4H-SiC (P63mc), Se on C's site, 4H polytype, charge +1, spin 1/2, on the hexagonal site of C, about Cs symmetry, nucleus: C with 4 Si at 1.84 to 1.89 Å, 1.84 Å from the atom with the most spin, mean of 2 alike
functional: HSE06
isotropic ¹³C hyperfine coupling a: 20.8 MHz
axial ¹³C hyperfine coupling b (A∥ = a + 2b): 1.82 MHz
net spin on the atom (in its Voronoi cell): 0.026 electrons
net s spin on the atom (in its PAW sphere): 0.003 electrons
net p spin on the atom (in its PAW sphere): 0.004 electrons

C (#227), substitutional Nb impurity (Nb_C), charge -1, spin 1, about Td symmetry, nucleus: C with 4 C at 1.53 to 1.55 Å, 4.38 Å from the atom with the most spin, mean of 12 alike
functional: DD-PBE0 on HSE06 geometries
isotropic ¹³C hyperfine coupling a: 2.36 MHz
axial ¹³C hyperfine coupling b (A∥ = a + 2b): 0.22 MHz
net spin on the atom (in its Voronoi cell): 0.001 electrons